Calculated properties

PBE0-D3(BJ)//ωB97X-D3(BJ) predicts that the gas-phase dissociative ionization e⁻ + ZnFI → ZnF⁺ + I + 2 e⁻ (remark: not checked against measurements) has a thermochemical threshold Eth(0 K) of 12.73 eV.

ωB97M-V//ωB97X-D3(BJ) predicts that the gas-phase dissociative electron attachment e⁻ + GaMeI → GaI⁻ + CH3 (remark: not checked against measurements) has a thermochemical threshold Eth(0 K) of 0.43 eV.

PBE0-D3(BJ)//ωB97X-D3(BJ) predicts that the gas-phase dissociative ionization e⁻ + MoCl3(NH2) → MoCl2(NH2)⁺ + Cl + 2 e⁻ (remark: not checked against measurements) has a thermochemical threshold Eth(0 K) of 11.63 eV.

PBE0-D3(BJ)//ωB97X-D3(BJ) predicts that the gas-phase dissociative ionization e⁻ + AsH2(NEt2) → AsH(NEt2)⁺ + H + 2 e⁻ (remark: not checked against measurements) has a thermochemical threshold Eth(0 K) of 9.31 eV.

ωB97M-V//ωB97X-D3(BJ) predicts that the gas-phase DEA channel CF₃CH₂OCF₂CHF₂ + e⁻ → CF₃CH₂OCF₂⁻ + CHF₂ (parent molecule: 1,1,2,2-tetrafluoroethyl 2,2,2-trifluoroethyl ether) (remark: not checked against measurements) has a thermochemical threshold Eth(0 K) of 2.23 eV.

B2GP-PLYP-D3(BJ)//ωB97X-D3(BJ) predicts that the gas-phase dissociative electron attachment e⁻ + InCl(NH2)2 → InCl(NH2) + NH2⁻ (remark: not checked against measurements) has a thermochemical threshold Eth(0 K) of 2.30 eV.

PBE0-D3(BJ)//ωB97X-D3(BJ) predicts that the gas-phase dissociative electron attachment e⁻ + GeCl3(NEtMe) → GeCl3⁻ + NEtMe (remark: not checked against measurements) has a thermochemical threshold Eth(0 K) of -0.85 eV.

ωB97M-V//ωB97X-D3(BJ) gives the gas-phase dissociative ionization e⁻ + Mo(CO)(PMe3) → Mo(PMe3)⁺ + CO + 2 e⁻ (remark: not checked against measurements; far from the other functionals) a thermochemical threshold Eth(0 K) of 6.26 eV.

B2GP-PLYP-D3(BJ)//ωB97X-D3(BJ) gives the gas-phase ion-pair formation e⁻ + Si(allyl)Cl3 → SiCl3⁻ + allyl⁺ + e⁻ (remark: not checked against measurements) a thermochemical threshold Eth(0 K) of 8.42 eV.

PBE0-D3(BJ)//ωB97X-D3(BJ) gives the gas-phase dissociative electron attachment e⁻ + Ru(CO)4(NMe3) → Ru(CO)4⁻ + NMe3 (remark: not checked against measurements) a thermochemical threshold Eth(0 K) of -0.91 eV.

PBE0-D3(BJ)//ωB97X-D3(BJ) gives the gas-phase dissociative ionization e⁻ + Rh(PF3)3 → Rh(PF3)2 + PF3⁺ + 2 e⁻ (remark: not checked against measurements) a thermochemical threshold Eth(0 K) of 12.59 eV.

B2GP-PLYP-D3(BJ)//ωB97X-D3(BJ) predicts that the gas-phase dissociative electron attachment e⁻ + WO2Me → WO2⁻ + CH3 (remark: not checked against measurements; spin-contaminated) has a thermochemical threshold Eth(0 K) of 1.44 eV.

r²SCAN-D4//ωB97X-D3(BJ) predicts that the gas-phase reaction e + CoBr(CO)₂ → Co(CO)₂ + Br⁺ + 2e (remark: not checked against measurements; the double hybrid and the other functionals disagree) has a thermochemical threshold Eth(0 K) of 15.19 eV.

PBE0-D3(BJ)//ωB97X-D3(BJ) predicts that the gas-phase dissociative electron attachment e⁻ + As(OMe)3 → As(OMe)2 + OCH3⁻ (remark: not checked against measurements) has a thermochemical threshold Eth(0 K) of 1.74 eV.

PBE0-D3(BJ)//ωB97X-D3(BJ) predicts that gas-phase formation of a rearranged OAc⁺ ion via e⁻ + ZrCl₃(OAc) → ZrCl₃ + OAc⁺ + 2e⁻ (remark: not checked against measurements) has a thermochemical threshold Eth(0 K) of 12.98 eV.

B2GP-PLYP-D3(BJ)//ωB97X-D3(BJ) gives the gas-phase dissociative electron attachment e⁻ + WO2Cl2 → WO2Cl⁻ + Cl (remark: not checked against measurements) a thermochemical threshold Eth(0 K) of 2.21 eV.